Within DFT-r2SCAN, AlCu2Ru in P-3m1, No. 164 (cell parameters taken from AgCu2Al) is found to have a ρ × λ parallel to the c axis of 11.24 10⁻¹⁶ Ω m².

Ta2VCN2 in P3m1 (on the lattice of Ta2NbCN2) was studied in DFT-PBEsol (remark: doubtful), where its ρ × λ parallel to the c axis equals 133.2 10⁻¹⁶ Ω m².

hexagonal ReB2 in P63/mmc was studied in DFT-PBEsol, where its ρ × λ parallel to the c axis equals 6.178 10⁻¹⁶ Ω m².

hexagonal close-packed Li was studied in DFT-r2SCAN, where its ρ × λ parallel to the c axis equals 9.567 10⁻¹⁶ Ω m².

hR3-CaSi2 (1 GPa) was studied in DFT-PBEsol, where its ρ × λ parallel to the c axis equals 34.80 10⁻¹⁶ Ω m².

IrLaSi3 in I4mm, No. 107 was studied in DFT-r2SCAN, where its ρ × λ parallel to the c axis equals 18.19 10⁻¹⁶ Ω m².

AlTi3C in Pm-3m, No. 221 (under biaxial strain of -0.75% in the (001) plane) was studied in DFT-PBEsol, where its ρ × λ parallel to the c axis equals 15.07 10⁻¹⁶ Ω m², its energy relative to the unstrained structure equals 1.964 meV per atom and its average in-plane stress (σxx + σyy)/2 (tensile > 0) equals -3.024 GPa.

Within optB86b-vdW, B2 AlIr (-1.5% (001) biaxial strain, out-of-plane dimension fixed) is found to have a ρ × λ parallel to the c axis of 18.95 10⁻¹⁶ Ω m², an energy relative to the unstrained structure of 11.10 meV per atom and an average in-plane stress (σxx + σyy)/2 (tensile > 0) of -8.644 GPa.

Within DFT-PBE, TiNbC2 in P4/mmm (1 + 1 superlattice) is found to have a ρ × λ parallel to the c axis of 9.653 10⁻¹⁶ Ω m².

HfN in P63/mmc, No. 194 was studied in DFT-PBEsol, where its ρ × λ parallel to the c axis equals 5.947 10⁻¹⁶ Ω m².

Within DFT-PBE, NaCl-type ScAs (under biaxial strain of -2.4% in the (001) plane) is found to have a ρ × λ parallel to the c axis of 37.14 10⁻¹⁶ Ω m².

Al2LaGe2 in P-3m1, No. 164 was studied in DFT-r2SCAN, where its ρ × λ parallel to the c axis equals 75.46 10⁻¹⁶ Ω m².

In3Pt2 in P-3m1, No. 164 was studied in DFT-r2SCAN, where its ρ × λ parallel to the c axis equals 28.85 10⁻¹⁶ Ω m².

ZrHfC2 in P4/mmm, No. 123 was studied in DFT-PBEsol, where its ρ × λ parallel to the c axis equals 29.32 10⁻¹⁶ Ω m².

Within DFT (LDA), Be in P63/mmc, No. 194 (uniaxial strain ε = +2.4% along [0001]) is found to have a ρ × λ parallel to the c axis of 29.26 10⁻¹⁶ Ω m².

C15 Ir2Sr (under biaxial strain of +1.5% in the (001) plane) was studied in DFT-PBEsol, where its ρ × λ parallel to the c axis equals 11.54 10⁻¹⁶ Ω m², its energy relative to the unstrained structure equals 5.328 meV per atom and its average in-plane stress (σxx + σyy)/2 (tensile > 0) equals 3.099 GPa.

Within DFT-PBEsol, TiSiC in I-4m2, No. 119 is found to have a ρ × λ parallel to the c axis of 13.95 10⁻¹⁶ Ω m².

L12 Ni3Si (uniaxial strain ε = +1.6% along [111]) was studied in DFT-PBEsol, where its ρ × λ parallel to the c axis equals 25.83 10⁻¹⁶ Ω m², its energy relative to the unstrained structure equals 2.965 meV per atom and its uniaxial tensile stress (negative in compression) equals 5.633 GPa.

W2N in I41/amd, No. 141 was studied in DFT-PBEsol, where its ρ × λ parallel to the c axis equals 9.488 10⁻¹⁶ Ω m².

rutile RuO2 (uniaxial strain ε = -0.5% along [001]) was studied in DFT-r2SCAN, where its ρ × λ parallel to the c axis equals 14.43 10⁻¹⁶ Ω m², its energy relative to the unstrained structure equals 0.373 meV per atom and its uniaxial tensile stress (negative in compression) equals -2.147 GPa.

Within DFT-PBEsol, CaPt5 in P6/mmm is found to have a ρ × λ parallel to the c axis of 8.535 10⁻¹⁶ Ω m².

Within DFT-PBEsol, AuCuPd2 in P3m1, No. 156 (cell parameters taken from Pd2CuIn) is found to have a ρ × λ parallel to the c axis of 16.31 10⁻¹⁶ Ω m².

Within DFT-r2SCAN, AlB2-type ZrB2 (5 GPa) is found to have a ρ × λ parallel to the c axis of 23.79 10⁻¹⁶ Ω m².

Within DFT-PBEsol, cubic TiC (uniaxial strain ε = -1% along [111]) is found to have a ρ × λ parallel to the c axis of 21.05 10⁻¹⁶ Ω m², an energy relative to the unstrained structure of 1.276 meV per atom and a uniaxial tensile stress (negative in compression) of -4.171 GPa.

Cu2AgIr in I-4m2, No. 119 was studied in DFT-PBEsol, where its ρ × λ parallel to the c axis equals 23.90 10⁻¹⁶ Ω m².

Within DFT-r2SCAN, AlB2-type TiB2 in P6/mmm, No. 191 is found to have a ρ × λ parallel to the c axis of 27.73 10⁻¹⁶ Ω m².

Within DFT-PBEsol, C15 W2Hf in Fd-3m, No. 227 (uniaxial strain ε = +0.5% along [111]) is found to have a ρ × λ parallel to the c axis of 14.66 10⁻¹⁶ Ω m², an energy relative to the unstrained structure of 0.386 meV per atom and a uniaxial tensile stress (negative in compression) of 1.383 GPa.

Ga2Re in P63/mmc, No. 194 was studied in DFT-r2SCAN, where its ρ × λ parallel to the c axis equals 20.83 10⁻¹⁶ Ω m².

HfB2 in P6/mmm (on the lattice of AlB2) was studied in DFT-PBEsol, where its ρ × λ parallel to the c axis equals 23.04 10⁻¹⁶ Ω m².

Within DFT-r2SCAN, L11 PtCu in R-3m (+2% biaxial strain in the (0001) plane) is found to have a ρ × λ parallel to the c axis of 18.31 10⁻¹⁶ Ω m² and an average in-plane stress (σxx + σyy)/2 (tensile > 0) of 6.857 GPa.

Within DFT-PBEsol, anti-CdI2-type Ag2F is found to have a ρ × λ parallel to the c axis of 70.06 10⁻¹⁶ Ω m².

rock-salt LaSb in Fm-3m (-1% biaxial strain in the (001) plane) was studied in PBE+D3, where its ρ × λ parallel to the c axis equals 93.79 10⁻¹⁶ Ω m².